Computed values

Task: estimate the GFN1-xTB (tight binding) result for substitutional nitrogen on the carbon site (next to 4 Si) in TiSi4C5 (space group Imm2) (1 of 25 replaced).
Answer: computed widest gap near the Fermi level 1.027 eV and computed gap between filled and empty levels 0.000 eV

Q: What does GW (G₀W₀@r2SCAN) give for ordered Mg0.5Hg0.5Se (space group P1)?
A: The computed widest gap near the Fermi level is 1.878 eV and the computed gap between filled and empty levels is 1.878 eV.

Q: What does HSE06 give for a neutral Sb interstitial in Al6As5Sb (space group R3) (48-atom cell)?
A: The computed widest gap near the Fermi level is 0.710 eV, the computed gap between filled and empty levels is 0.583 eV, the net spin moment of the cell is 1 μB and the largest spin moment on one atom is 0.194 μB.

Task: estimate the HSE06 result for a neutral N vacancy (site 4 of 6) in Sc3AlN4 (space group P2/m) (32-atom cell) (remark: doubtful).
Answer: computed widest gap near the Fermi level 0.475 eV

Q: What does LDA give for substitutional zinc on the aluminum site in AgAlSe2O8 (space group C2/m) (1 of 4 replaced)?
A: The computed widest gap near the Fermi level is 1.611 eV and the computed gap between filled and empty levels is 0.000 eV.

Q: What does DD-r2SCANH give for GaAl4PSb4 (space group Cm)?
A: The computed widest gap near the Fermi level is 1.169 eV and the computed gap between filled and empty levels is 1.169 eV.

Q: What does HSE06 give for MgLaNO (space group Pca21)?
A: The computed widest gap near the Fermi level is 2.546 eV and the computed gap between filled and empty levels is 2.546 eV.

Task: estimate the LDA result for InAl4PAs4 (space group R3m).
Answer: computed widest gap near the Fermi level 0.785 eV and computed gap between filled and empty levels 0.785 eV